According to r²SCAN, interstitial oxygen near the interface between amorphous HfO₂ and the underlying amorphous In₂O₃ (6.8 Å into the amorphous In2O3 from interface 1, bonded to 1 In + 2 O at charge +2, bonded to 4 In at charge -2) (remark: one site in one model; a metastable level in HSE06; the glass itself may hold the carrier; includes a wider rearrangement of the stack; the defect moves or rebonds away from this site; not converged with the cell's size; its depth differs with its charge; the same calculation in HSE06 missed its lab check) has a transition level above valence band of amorphous In2O3 (-1/-2) of 0.83 eV.